Simulation summary

Formula; Functional; Smallest bond length between F of the adsorbate and Ti of the surface [Å]
atomic F adsorbed on Si/Ti-terminated C54-TiSi2(131) (axes a < b < c); rev-vdW-DF2; 1.79